DFT results

H interstitial at the C-core 90° Shockley partial dislocation in SiC in F-43m (Burgers vector 1/6⟨112⟩, line along ⟨110⟩, glide plane (111), core structure: glide set, with the double-period reconstruction, one defect per 12.3 Å of line) was studied in DFT (r2SCAN), where its H nearest-neighbour distance at the dislocation core (q = 0) equals 1.09 Å, its Loewdin partial charge of the hydrogen atom at the dislocation core, for overall defect charge 0 equals 0.17 e, its Hirshfeld magnetic moment of H at the dislocation core in charge state 0 equals 0.02 μ_B, its core-centre distance of the minimum-energy site, charge 0 equals 1.4 Å and its excess Voronoi cell volume in the defect-free core at its preferred segregation site (charge state 0) equals -0.4 %.